Calculated properties

Q: What does MEAM (force field) give for Al2 Mg1 (Fd-3m) (+0.75% biaxial strain in the (001) plane)?
A: The wavenumber of the lowest-lying optical phonon at the Brillouin zone centre (negative if imaginary) is 124.1 cm^-1.